Computed values

θ-Al2O3 (space group C2/m), N on O's site next to a vacancy of Al, charge 0, at a 3-fold site of O, Cs symmetry, local vibrational mode: the only one, mainly a stretch of O-N by r2SCAN meta-GGA → fraction of the mode's kinetic energy localized on the defect's N atom 0.54, fraction of the mode's kinetic energy on one O atom 1.28 Å from the defect N atom 0.45
wurtzite GaN (space group P63mc), Al on Ga's site next to interstitial N, charge +3, C3v symmetry, local vibrational mode: the 4th highest of 6, shared by the defect's Al and N, in a phonon gap by r2SCAN meta-GGA → fraction of the mode's kinetic energy localized on the defect's Al atom 0.43, fraction of the mode's kinetic energy on one N atom 2.18 Å from the defect Al atom 0.20, fractional contribution to the kinetic energy of the mode from one nitrogen atom located 1.12 Å from the defect nitrogen 0.11, fraction of the mode's kinetic energy localized on the defect's N atom 0.10, angle of the mode eigenvector to the crystallographic c axis at the defect's aluminum atom 0 degrees
cubic Y<sub>2</sub>O<sub>3</sub> (space group Ia-3), Hf substitutional on Y adjacent to a N substitutional on O, charge 0, C1 symmetry, local vibrational mode: the only one by r2SCAN meta-GGA → fraction of the mode's kinetic energy localized on the defect's N atom 0.74, fraction of the mode's kinetic energy on one O atom 2.82 Å from the defect N atom 0.03, fraction of the mode's kinetic energy on one O atom 2.81 Å from the defect N atom 0.03, tilt of the defect N atom's oscillation direction away from ⟨110⟩ 7 degrees
ZB InP, Cd substitutional on In adjacent to a P-on-In antisite defect, charge +1, Cs symmetry, local vibrational mode: the 8th highest of 9 found about its light atoms, in a phonon gap by r2SCAN meta-GGA (remark: further local modes may be missing) → fraction of the mode's kinetic energy localized on the defect's P atom 0.21, maximum single-atom fractional contribution to the kinetic energy of the mode among the 3 phosphorus atoms 2.27 Å from the defect's phosphorus atom 0.21, fraction of the mode's kinetic energy on one P atom 2.27 Å from the defect P (2nd largest among 3 such atoms) 0.14, modal kinetic energy fraction (one P at 2.23 Å from the defect P) 0.04, mode kinetic energy fraction on the 3rd largest contributor of the 3 P neighbours 2.27 Å from the defect's P 0.04, tilt of the defect P atom's oscillation direction away from ⟨110⟩ 10 degrees
cubic diamond (C), interstitial C, charge -2, Cs symmetry, local vibrational mode: the highest of 3 found about its light atoms, mainly a stretch of C-C by r2SCAN meta-GGA (remark: the structure may be metastable in r2SCAN) → modal kinetic energy fraction (one C at 1.33 Å from the defect C) 0.62, fraction of the mode's kinetic energy localized on the defect's C atom 0.27, fraction of the mode's kinetic energy on a nearby C atom 0.10, tilt of the defect C atom's oscillation direction away from ⟨100⟩ 14 degrees
2H-WSe<sub>2</sub>, N substitutional on Se adjacent to a N substitutional on Se, 2H polytype, at the measured lattice, charge 0, Cs symmetry, local vibrational mode: the highest of 8, shared by the defect's N and N by r2SCAN meta-GGA → modal KE fraction on the other defect N 0.69, KE(N)/KE(mode) for one of the defect's two N atoms 0.28, angle of the mode eigenvector to the crystallographic c axis at the second of the defect's two nitrogen atoms 75 degrees
monoclinic ZrO<sub>2</sub> (space group P2<sub>1</sub>/c), Nb substitutional on Zr adjacent to a Si substitutional on Zr, charge 0, C1 symmetry, local vibrational mode: the highest of 2, mainly a stretch of O-Si by r2SCAN meta-GGA → fraction of the mode's kinetic energy on one O atom 1.64 Å from the defect Si atom 0.72, fraction of the mode's kinetic energy localized on the defect's Si atom 0.20, fraction of the mode's kinetic energy on one O atom 1.72 Å from the defect Si atom 0.04
Ge-I, substitutional In dopant adjacent to a substitutional Si dopant, at the measured lattice, charge -1, C3v symmetry, local vibrational mode: the highest of 2, 2-fold degenerate by r2SCAN meta-GGA → fraction of the mode's kinetic energy localized on the defect's Si atom 0.79, kinetic energy fraction of the mode localised on the largest contributor of the 3 Ge neighbours at 2.38 Å from the defect Si 0.07, kinetic energy fraction of the mode localized on the 2nd largest contributor of the 3 Ge neighbors at 2.38 Å from the defect Si 0.07, 3rd largest fractional contribution to the mode kinetic energy among the 3 Ge neighbors 2.38 Å away from the Si of the defect 0.07
4H-SiC (space group P63mc), B on Si's site next to Mg on Si's site, 4H polytype, charge -1, C1 symmetry, local vibrational mode: the 2nd highest of 3, in a phonon gap by r2SCAN meta-GGA (remark: the ground state's spin is unsure) → higher of the kinetic energy distribution (KED) fractions for the 2 carbon atoms 1.76 Å from the defect's boron 0.39, fraction of the mode's kinetic energy on a C atom 1.76 Å from the defect's B atom (smaller fraction of 2 such atoms) 0.20, fraction of the mode's kinetic energy localized on the defect's B atom 0.11
cubic CdTe, Cd vacancy defect adjacent to an interstitial H atom, charge +1, Cs symmetry, local vibrational mode: the highest of 3 found about its light atoms, mainly a stretch of Te-H by r2SCAN meta-GGA → fraction of the mode's kinetic energy localized on the defect's H atom 0.99, tilt of the defect H atom's oscillation direction away from ⟨111⟩ 3 degrees
alpha-quartz SiO<sub>2</sub>, Ga substitutional on Si adjacent to a S substitutional on O, charge +2, C1 symmetry, local vibrational mode: the only one, mainly a stretch of O-S, in a phonon gap by r2SCAN meta-GGA (remark: may lie within the host's longitudinal optical band) → fraction of the mode's kinetic energy on one O atom 1.60 Å from the defect S atom 0.66, fraction of the mode's kinetic energy localized on the defect's S atom 0.25, angle of the mode eigenvector to the crystallographic c axis at the defect's sulfur atom 11 degrees
zinc-blende Si<sub>0.5</sub>Ge<sub>0.5</sub>, P substitutional on Ge adjacent to an interstitial F atom, an ordered alloy, charge 0, C3v symmetry, local vibrational mode: the 2nd highest of 5, 2-fold degenerate by r2SCAN meta-GGA → fraction of the mode's kinetic energy on a Si atom 1.76 Å from the defect's F atom 0.41, fraction of the mode's kinetic energy localized on the defect's P atom 0.14, kinetic energy fraction of the mode localised on the largest contributor of the 3 Si neighbours at 2.34 Å from the defect P 0.05, kinetic energy fraction of the mode localized on the 2nd largest contributor of the 3 Si neighbors at 2.34 Å from the defect P 0.05, 3rd largest fractional contribution to the mode kinetic energy among the 3 Si neighbors 2.34 Å away from the P of the defect 0.05, squared amplitude of the normalized mass-weighted eigenvector on a nearby Ge atom (larger value of 2 such atoms) 0.03
wurtzite ZnO, S substitutional on O adjacent to an O vacancy defect, charge 0, Cs symmetry, local vibrational mode: the 2nd highest of 3, in a phonon gap by r2SCAN meta-GGA → fraction of the mode's kinetic energy localized on the defect's S atom 0.70, fraction of the mode's kinetic energy on a Zn atom 2.28 Å from the defect's S atom 0.13, fraction of the mode's kinetic energy on a Zn atom 2.26 Å from the defect's S atom 0.06, angle of the mode eigenvector to the crystallographic c axis at the defect's sulfur atom 51 degrees
zinc-blende GaP, O substitutional on P adjacent to a Si substitutional on Ga, charge 0, Cs symmetry, local vibrational mode: the 4th highest of 6, in a phonon gap by r2SCAN meta-GGA → fraction of the mode's kinetic energy on a nearby Ga atom 0.03, tilt of the defect O atom's oscillation direction away from ⟨100⟩ 19 degrees
α-quartz GeO<sub>2</sub> (space group P3<sub>1</sub>21), Al substitutional on Ge adjacent to a P substitutional on Ge, charge 0, C1 symmetry, local vibrational mode: the 8th highest of 12, in a phonon gap by r2SCAN meta-GGA → proportion of the vibrational mode's kinetic energy carried by an O neighbour 1.55 Å away from the P of the defect (greater share of 2 such neighbours) 0.30, fraction of the mode's kinetic energy on an O atom 1.55 Å from the defect's P (smaller fraction of 2 such atoms) 0.12, fraction of the mode's kinetic energy on one O atom 1.50 Å from the defect P atom 0.12, fraction of the mode's kinetic energy on one O atom 1.56 Å from the defect P atom 0.12, fraction of the mode's kinetic energy localized on the defect's P atom 0.09, fraction of the mode's kinetic energy on one O atom 1.73 Å from the defect Al atom 0.02
zinc-blende AlAs (space group F-43m), O on As's site next to a vacancy of Al, charge -2, C3v symmetry, local vibrational mode: the 2nd highest of 4 by r2SCAN meta-GGA (remark: may lie within the host's longitudinal optical band) → highest single-atom kinetic energy fraction of the mode among 3 Al neighbors at 1.93 Å from the defect O atom 0.19, mode kinetic energy fraction on Al at 1.93 Å from the defect O atom (2nd highest value among 3 such neighbors) 0.19, fraction of the mode's kinetic energy on an Al atom 1.93 Å from the defect's O (3rd largest fraction among 3 such atoms) 0.18, fraction of the mode's kinetic energy localized on the defect's O atom 0.17
m-HfO<sub>2</sub>, S substitutional on O adjacent to a Sn substitutional on Hf, charge +4, at a 3-fold site of O, C1 symmetry, local vibrational mode: the highest of 2, mainly a stretch of O-S by r2SCAN meta-GGA → fraction of the mode's kinetic energy on one O atom 1.54 Å from the defect S atom 0.66, fraction of the mode's kinetic energy localized on the defect's S atom 0.30
bixbyite In<sub>2</sub>O<sub>3</sub> (space group Ia-3), N substitutional on O adjacent to a Zn substitutional on In, charge +3, C1 symmetry, local vibrational mode: the highest of 3 by r2SCAN meta-GGA → fraction of the mode's kinetic energy localized on the defect's N atom 0.56, fraction of the mode's kinetic energy on one O atom 1.34 Å from the defect N atom 0.24, fraction of the mode's kinetic energy on one O atom 1.35 Å from the defect N atom 0.20, tilt of the defect N atom's oscillation direction away from ⟨100⟩ 22 degrees
rhombohedral AlLaO<sub>3</sub>, F substitutional on O adjacent to an interstitial H atom, charge 0, C1 symmetry, local vibrational mode: the 3rd highest of 3 by r2SCAN meta-GGA (remark: less sure, as it changed much in a smaller cell) → fraction of the mode's kinetic energy localized on the defect's H atom 0.95, angle of the mode eigenvector to the crystallographic c axis at the defect's hydrogen atom 33 degrees
ordered Hf<sub>0.5</sub>Zr<sub>0.5</sub>O<sub>2</sub> (space group Pc), Al substitutional on Zr adjacent to a N substitutional on O, polar orthorhombic phase, Hf and Zr in alternate (001) planes, charge +3, at a 3-fold site of O, C1 symmetry, local vibrational mode: the highest of 2 by r2SCAN meta-GGA → fraction of the mode's kinetic energy localized on the defect's N atom 0.59, fraction of the mode's kinetic energy on one O atom 1.34 Å from the defect N atom 0.26, fraction of the mode's kinetic energy on one O atom 1.36 Å from the defect N atom 0.14
A-La<sub>2</sub>O<sub>3</sub>, Si substitutional on La, charge +1, nearly C3v symmetry, local vibrational mode: the highest of 3, 2-fold degenerate by r2SCAN meta-GGA → fraction of the mode's kinetic energy localized on the defect's Si atom 0.47, highest single-atom kinetic energy fraction of the mode among 3 O neighbors at 1.65 Å from the defect Si atom 0.17, mode kinetic energy fraction on O at 1.65 Å from the defect Si atom (2nd highest value among 3 such neighbors) 0.17, fraction of the mode's kinetic energy on an O atom 1.65 Å from the defect's Si (3rd largest fraction among 3 such atoms) 0.17
zinc-blende ZnTe, Al substitutional on Zn adjacent to a Te vacancy defect, charge +1, Cs symmetry, local vibrational mode: the 3rd highest of 4 by r2SCAN meta-GGA (remark: the structure may be metastable in r2SCAN) → fraction of the mode's kinetic energy localized on the defect's Al atom 0.82, higher of the kinetic energy distribution (KED) fractions for the 2 tellurium atoms 2.70 Å from the defect's aluminum 0.05, fraction of the mode's kinetic energy on a Te atom 2.70 Å from the defect's Al atom (smaller fraction of 2 such atoms) 0.05, tilt of the defect Al atom's oscillation direction away from ⟨100⟩ 6 degrees
wurtzite AlN (space group P6<sub>3</sub>mc), Ge substitutional on Al adjacent to interstitial N, charge 0, Cs symmetry, local vibrational mode: the only one, an asymmetric N-N-Ge stretch by r2SCAN meta-GGA → fraction of the mode's kinetic energy localized on the defect's N atom 0.60, fractional contribution to the kinetic energy of the mode from one nitrogen atom located 1.48 Å from the defect nitrogen 0.35, angle of the mode eigenvector to the crystallographic c axis at the defect's nitrogen atom 62 degrees
β-Ga2O3 (space group C2/m), Si on Ga's site next to interstitial O, charge -1, at a 4-fold site of Ga, C1 symmetry, local vibrational mode: the 2nd highest of 3 by r2SCAN meta-GGA (remark: the structure may be metastable in r2SCAN) → fractional contribution to the kinetic energy of the mode from one oxygen atom located 2.34 Å from the defect oxygen 0.50, proportion of the vibrational mode's kinetic energy carried by an O neighbour 1.71 Å away from the Si of the defect (greater share of 2 such neighbours) 0.15, fraction of the mode's kinetic energy localized on the defect's O atom 0.13, fraction of the mode's kinetic energy localized on the defect's Si atom 0.09, fraction of the mode's kinetic energy on an O atom 1.71 Å from the defect's Si (smaller fraction of 2 such atoms) 0.02
2H-MoS<sub>2</sub> (space group P6<sub>3</sub>/mmc), Mo vacancy defect adjacent to an interstitial H atom, 2H polytype, at the measured lattice, charge -3, Cs symmetry, local vibrational mode: the highest of 3, mainly a stretch of S-H by r2SCAN meta-GGA (remark: the structure may be metastable in r2SCAN) → fraction of the mode's kinetic energy localized on the defect's H atom 0.97, fraction of the mode's kinetic energy on one S atom 1.35 Å from the defect H atom 0.03, angle of the mode eigenvector to the crystallographic c axis at the defect's hydrogen atom 42 degrees